{"formula": "Cr2Nb2C3Si", "sg": "P3m1", "case": "(0001) in-plane biaxial strain of +1%", "xc": "LDA", "strain normal to the (0001) plane [%]": -1.089}